{"compound": "Co7Ni", "space_group": "P-6m2", "method": "MACE-MPA-0 (machine-learned potential)", "ΔEf [eV per atom]": 0.00}
{"compound": "AgCu2Au", "space_group": "I-4m2", "method": "DFT-PBEsol", "remark": "without LO-TO splitting", "highest phonon wavenumber at q = 0 (without LO–TO splitting) [cm⁻¹]": 198}
{"compound": "GaIn3S4", "space_group": "P3m1", "method": "PBEsol+D3(BJ)", "theoretical band gap Eg [eV]": 0.75}
{"compound": "Ga3CuLa", "space_group": "I4mm", "system": "+2% strain along [110], no Poisson relaxation", "method": "MACE-MPA-0 (machine-learned potential)", "strain energy [meV atom⁻¹]": 2.639, "uniaxial stress (+ tensile, − compressive) [GPa]": 2.103}